Calculated properties

- low-density amorphous InGaZnO4 (5.53 g/cm³), O atom (bonded to 4 In at 2.06 to 2.42 Å), quenched sample no. 4, free of defects: r2SCAN (remark: such values missed their lab check; a learned potential made the glass) quadrupole coupling C_Q of ¹⁷O 3.45 MHz, field-gradient asymmetry η 0.58
- H2O adsorbed at the bare (001) face of monoclinic HfO2, molecularly adsorbed at 0.95 per nm²: r²SCAN+rVV10 (remark: the surface is metastable, as it has a lower form; at best metastable, as a reacted form is lower in r2SCAN+rVV10) shortest bond from adsorbate O to surface Hf 2.30 Å, shortest hydrogen bond (O-H···O, from the adsorbate's H to the acceptor) 1.68 Å, largest change in O-H bond length on adsorption 0.051 Å
- La-doped rutile TiO2 with 2 La replacing Ti and 1 O vacancy per 8 formula units, lowest in energy of the arrangements tried, cell shape and volume relaxed, space group P1: r²SCAN+rVV10 (remark: not checked against measurements; the rutile cell is probably only metastable; the rutile cell is partly reconstructed) mean bond length of Ti 1.895 Å, shortest bond of Ti 1.730 Å, effective coordination number of Ti 4.8, largest displacement of Ti from its ideal site 0.75 Å, mean bond length of La 2.414 Å, shortest bond of La 2.313 Å
- an O vacancy near the interface of amorphous Al2O3 on amorphous InGaZnO4, 2.0 Å into the amorphous Al2O3 from interface 1, at a site bonded to 2 Al + 1 In, Fermi level at the VBM of amorphous InGaZnO4, against O2 molecules: r2SCAN (remark: one site in one model; not checked against measurements) formation energy (charge +1) 3.38 eV, formation energy (charge 0) 4.94 eV
- 4H-SiC [P63mc], O interstitial defect (O_i), 4H structure, charge state 0, at the carbon site coordinated by 4 silicon atoms at 1.88 to 1.90 Å: r2SCAN Bader charge of C (mean over 2 atoms 2.8 Å from the defect's centre) -2.75 e, Bader charge of Si (mean over 2 atoms 2.8 Å from the defect's centre) 2.71 e, Bader charge of C (mean over 2 atoms 3.2 Å from the defect's centre) -2.72 e, Bader charge of Si (one atom 3.3 Å from the defect's centre) 2.72 e, Bader charge of C (one atom 3.7 Å from the defect's centre) -2.75 e, Bader charge of Si (one atom 4.0 Å from the defect's centre) 2.77 e
- half-Heusler MgAuSn [F-43m], (001)-oriented single crystal, current direction [110], completely diffuse boundary scattering at the surfaces: r²SCAN + a Boltzmann size-effect model (remark: not checked against measurements; its bulk resistivity comes from a calculation that missed its lab check) square-wire resistivity at 295 K (5 nm wide) 32.7 μΩ cm, square-wire resistivity at 295 K (10 nm wide) 19.7 μΩ cm, square-wire resistivity at 295 K (20 nm wide) 13.2 μΩ cm
- Cu monovacancy in a-Cu50Ta50, mean value over the sites sampled: r2SCAN (remark: not checked against measurements; a learned potential made the glass; only 2 sites gave a value; sites were chosen for an easy hop of the host's atom) formation energy (against bulk Cu) 1.13 eV
- ordered Hf0.5Zr0.5O2 [P21], Cr incorporated on the Hf sublattice (CrHf), ordered alloy: DD-RSH-CAM distance from the Cr atom to its nearest neighbour, O (charge +1) 1.86 Å, displacement of the Cr atom from the lattice site (charge +1) 0.34 Å, distance from the Cr atom to its nearest neighbour, O (charge 0) 1.78 Å, displacement of the Cr atom from the lattice site (charge 0) 0.26 Å, distance from the Cr atom to its nearest neighbour, O (charge -1) 1.94 Å, displacement of the Cr atom from the lattice site (charge -1) 0.28 Å
- threefold-coordinated Si atom with one dangling bond and three N neighbours, near the interface between Si3N4 and the polar faces of GaN, 1.0 Å into the amorphous Si3N4 from interface 2, the N face, (000-1), of GaN against Si3N4, total charge 0, reaction: Si-H + H′2 → Si-H′ + HH′: r²SCAN+rVV10 (remark: one path at one site in one model; not checked against measurements) energy of the initial state relative to the neutral passivated site alone and H2 in the gas 0.73 eV, energy of the transition state relative to the neutral passivated site alone and H2 in the gas 2.47 eV, energy of the final state relative to the neutral passivated site alone and H2 in the gas 0.01 eV
- Ru(0001)-(2×2) with 0.25 ML of O in hcp sites, O atom (bonded to C, and to Ru of the surface; one of 2 alike) of intact adsorbed CoCp(CO)2, adsorption density 0.99 nm⁻²: r²SCAN on r²SCAN+rVV10 geometries Bader charge of O (ground state) -1.11 e, Bader charge of O (with the core hole, counting its charge) -0.74 e, adsorbate's gain of Bader electrons with the core hole (which overstates the charge transfer) 0.85
- reaction Ir(MeCp)(cod)* → Ir(cyclo[CCH2CH2CHCHCH2CH2CH])(MeCp)* + H* on Ir(111) precovered with 0.6 (MeCp) per nm², 1.61 nm² cell, cod: 1,5-cyclooctadiene: RPBE//rev-vdW-DF2 (remark: any barrier to entering the layer is left out) energy of the transition state relative to the gas-phase reactant 2.48 eV
- the gas-phase ion-pair formation e⁻ + HfCpBr → HfCp⁺ + Br⁻ + e⁻: r²SCAN-D4//ωB97X-D3(BJ) (remark: not checked against measurements; a ground state's spin is unsure) thermochemical threshold energy at 0 K 7.50 eV
- gaseous ReO2H, name: hydridodioxorhenium: binary-encounter-Bethe (BEB) theory on Hartree-Fock orbitals with an ωB97M-V threshold (remark: not checked against measurements; its ionization threshold is unsure; Hartree-Fock's electronic state may differ from DFT's; a ground state's spin is unsure) total electron-impact ionization cross section at 12 eV 0.0695 Å², total electron-impact ionization cross section at 15 eV 0.404 Å², total electron-impact ionization cross section at 20 eV 1.77 Å², total electron-impact ionization cross section at 30 eV 4.04 Å², total electron-impact ionization cross section at 50 eV 6.10 Å², total electron-impact ionization cross section at 70 eV 6.77 Å²
- Ag [Fm-3m], unsupported 0.95-nm-thick nanosheet with (111) faces, made, 4 ML thick: PBEsol + non-self-consistent spin-orbit coupling on rescaled r²SCAN geometries density of states at the Fermi level 0.299 states/(eV atom)
- NH2N adsorbate on the N/Ti-terminated TiN(100) facet: rev-vdW-DF2 (remark: this method missed its lab check) formation energy (against NH3(g) and H2(g)) 1.89 eV
- gas-phase dissociative ionization e⁻ + AlMeCl → AlMe + Cl⁺ + 2 e⁻: CCSD(T)//ωB97X-D3(BJ) (remark: not checked against measurements) thermochemical threshold energy at 0 K 16.45 eV
- the gas-phase dissociative ionization e⁻ + POBr → PO + Br⁺ + 2 e⁻: r²SCAN-D4//ωB97X-D3(BJ) (remark: not checked against measurements) thermochemical threshold energy at 0 K 15.04 eV
- Mo(111) with adsorbed SiHF3: optB88-vdW//rev-vdW-DF2 (remark: the same calculation in rev-vdW-DF2 missed its lab check on binding energies; some starts fell apart, so it may be short-lived) harmonic free energy of adsorption at 10 Pa (200 °C) 0.72 eV, harmonic free energy of adsorption at 10 Pa (300 °C) 0.94 eV, harmonic free energy of adsorption at 10 Pa (400 °C) 1.15 eV
- Y + F dissociation channel of the isolated YF molecule: r²SCAN-D4//ωB97X-D3(BJ) (remark: not checked against measurements; an atom's spin-orbit lowering may be too small) bond dissociation energy at 0 K 6.63 eV
- clean W(110), O atom (bonded to C, and to W of the surface) of intact adsorbed Mo(CO)6, adsorption density 0.88 nm⁻²: r²SCAN on r²SCAN+rVV10 geometries (remark: at best metastable, as a reacted form is lower) Bader charge of O (ground state) -1.14 e, Bader charge of O (with the core hole, counting its charge) -0.76 e, adsorbate's gain of Bader electrons with the core hole (which overstates the charge transfer) 0.87
- [ZrF(OH)3(H2O)2](aq), singlet state, distorted octahedral geometry: B3LYP-D4/C-PCM with no outer waters O-H bond length of the most positive H 0.971 Å, zero-point energy 224.6 kJ/mol, coordination number of Zr 6
- 4-layer stack of InSe in AbbA BccB CaaC AccA stacking, atomic planes listed from the bottom, A/B/C for anions and a/b/c for cations: LDA (remark: not checked against measurements) lattice constant (fixed at the lone layer's) 3.951 Å, electrostatic potential step (vacuum above minus below) -24.9 mV, out-of-plane 2D polarization (positive upward) -0.220 pC/m
- the reaction CH2CHCH2* → CH2CHCH* + H* on Si-terminated NiSi2(111): harmonic transition-state theory on optB88-vdW//rev-vdW-DF2 (remark: the same calculation in rev-vdW-DF2 missed its lab check on barriers) log10 of the forward rate constant in s⁻¹ (200 °C) -1.3, log10 of the forward rate constant in s⁻¹ (300 °C) 1.4, log10 of the forward rate constant in s⁻¹ (400 °C) 3.3, log10 of the backward rate constant in s⁻¹ (300 °C, per site at unit coverages) 1.3
- yttrium aluminum nitride (YAl3N4) [Cm], Zn incorporated on the Y sublattice (ZnY), ordered alloy: HSE06 (remark: a further charge may be stable; not checked against measurements) highest stable charge 1 e, lowest stable charge -1 e
- H-passivated Si(111) surface with one H bonded to each top-layer Si, band of the symmetric Hf-Cl stretch of Cl bonded to Hf (one mode per cell) at the reacting site after the step Si-H* + HfCl4 → Si-HfCl3* + HCl, 1.2 nm² surface cell: PBEsol (remark: the product may have lower forms) harmonic wavenumber 382 cm-1
- amorphous phase of MgAl2O4, reaction Al-O + H2O → Al-OH + H-O of one molecule with one Al-O bond, at one 1.91 Å bond picked as typical, with the attacked Al bonded to 6 O, and the leaving O to 3 Al and 1 Mg at angles of 91°, 95° and 166° to the bond, at the transition state: r²SCAN+rVV10 (remark: a learned potential made the glass; other bonds change too) imaginary wavenumber with the rest of the glass held still 264 cm-1, distance from the attacked Al to the leaving O 2.93 Å, distance from the attacked Al to the molecule's O 2.02 Å, distance from the molecule's O to the transferred H 0.98 Å, distance from the leaving O to the transferred H 1.65 Å
- rutile cell of 8 TiO2 formula units in which zirconium replaces 1 of the titanium atoms, 0% biaxially strained (110) layer, C2/m symmetry, axes in the ideal rutile setting, a ≤ b: r²SCAN+rVV10 (remark: not checked against measurements; for one orientation of the dopants) lattice constant a 4.626 Å, lattice constant b 4.626 Å, lattice constant c 2.992 Å, volume per formula unit 32.01 Å³, largest deviation of a cell angle from 90° 0.7 degrees
- solid phase of Fe(CO)5, molecular solid, space group: C2/c, formula units per primitive cell: 2: rev-vdW-DF2 (remark: this method missed its lab check on differences between like compounds; probably too high, as the crystal has no thermal expansion or disorder) sublimation entropy at 298 K and 1 bar 178 J/(mol K)
- Ag_i in amorphous SiO2, energetically preferred site of each cell, arithmetic mean over cells: PBEsol on r²SCAN geometries (remark: not checked against measurements; a learned potential made the glass) transition level above valence band (+1/0) 3.76 eV, transition level above valence band (0/-1) 4.21 eV
- Co [P63/mmc], cleavage through a sheet of Cu on Co sites in the (0001) plane, 4.78 Cu per nm² or 1 per 4 primitive cells of the plane, neutral cell, cut between atomic planes 1.98 Å apart: r²SCAN on rescaled PBEsol geometries (remark: not checked against measurements) relaxed work of separation (both faces together) 4.19 J/m²
- SiH2CH3_ads → SiHCH3_ads + H_ads on silicon-terminated TaSi2(10-12): harmonic transition-state theory on rev-vdW-DF2 (remark: this method missed its lab check on barriers; the surface itself rearranges; further bonds break past the saddle) log10 of the backward rate constant in s⁻¹ (300 °C, per site at unit coverages) 9.7
- amorphous Ta2O5 surface bearing 4.7 OH groups per nm², MoO2Cl2 adsorbed on a full inhibitor layer of ethanol (bound by EtOH + OH* → C2H5O* + H2O; 4.7 per nm²), surface cell area 1.27 nm²: ωB97M-V//r²SCAN+rVV10 (remark: not checked against measurements; one patch of a glass that a learned potential made; the slab has a lower form) molecular adsorption energy (negative if bound) -0.98 eV